formula & space group & system & functional & DOS within ~0.2 eV of EF [states/eV per atom] & elastic strain energy [meV/atom] & average of the two in-plane principal stresses (tension taken as positive) [GPa] \\
\hline
Ti2BiSb3 & Fmm2 & +1% biaxial strain in the (001) plane, other dimensions held & DFT-PBEsol & 0.373 & 2.689 & 2.101 \\